{"formula": "tetragonal BeK2SnTe4", "sg": "I-42m", "case": "spin polarization neglected", "xc": "r2SCAN meta-GGA", "formation energy [eV per atom]": -0.72}
{"formula": "tetragonal Fe3Rh", "sg": "P4/mmm", "xc": "r2SCAN meta-GGA", "formation energy [eV per atom]": -0.15}
{"formula": "triclinic Ag3HgO4V", "sg": "P1", "xc": "r2SCAN meta-GGA", "formation energy [eV per atom]": -1.18}
{"formula": "trigonal CrF3K", "sg": "P3121", "xc": "r2SCAN+U", "formation energy [eV per atom]": -2.87}
{"formula": "hexagonal AlF6LiSr", "sg": "P6322", "xc": "r2SCAN meta-GGA", "formation energy [eV per atom]": -3.87}
{"formula": "B20 RuGe", "sg": "P213", "xc": "r2SCAN meta-GGA", "formation energy [eV per atom]": -0.26}
{"formula": "trigonal Cl6CrNa3", "sg": "P-31c", "observed": "formation enthalpy = -415.7 kcal/mol", "xc": "r2SCAN meta-GGA", "formation energy [eV per atom]": -1.87}
{"formula": "VCl2", "sg": "Pnn2", "observed": "VCl2 (CdI2 type, P-3m1): formation enthalpy = -110 kcal/mol (298 K)", "xc": "r2SCAN+U+rVV10", "formation energy [eV per atom]": -1.56}
{"formula": "tetragonal Co3MnN", "sg": "P4/mmm", "xc": "r2SCAN meta-GGA", "formation energy [eV per atom]": -0.06}
{"formula": "monoclinic NiO3Y", "sg": "C2/m", "xc": "r2SCAN+U", "formation energy [eV per atom]": -2.46}
{"formula": "trigonal Cu4NaS4", "sg": "P-3m1", "xc": "GGA-PBEsol", "formation energy [eV per atom]": -0.41}
{"formula": "tetragonal Rh3Sn", "sg": "I4/mmm", "xc": "r2SCAN meta-GGA", "formation energy [eV per atom]": -0.29}